{"formula": "Cd3BeSe4", "sg": "P-43m, cubic", "xc": "LAK", "energy of mixing ΔE_mix (reference states: BeSe and CdSe, both in space group F-43m) [meV per atom]": 52.66}